Calculated properties

crystal & system & method & remark & stable defect charge at EF − EV = 0, with EV that of Al0.25Ga0.75N [e] & equilibrium charge state with EF at the conduction band edge of Al0.25Ga0.75N [e] \\
\hline
near-interfacial oxygen vacancy in the Al2O3/Al0.25Ga0.75N(0001) system & 4.7 Å into the amorphous Al2O3 from interface 2, the N face, (000-1), of Al0.25Ga0.75N against Al2O3, at a site bonded to 3 Al & TASK & one site in one model; shallow levels aren't counted; a lower structure may be missing & 2 & 0.00 \\
N vacancy close to the Si3N4/Al0.25Ga0.75N interface for the two polar orientations of Al0.25Ga0.75N & 3.3 Å into the Al0.25Ga0.75N from interface 2, the N face, (000-1), of Al0.25Ga0.75N against Si3N4, at a site bonded to 1 Al + 3 Ga & r2SCAN & one site in one model; shallow levels aren't counted & 3 & -1 \\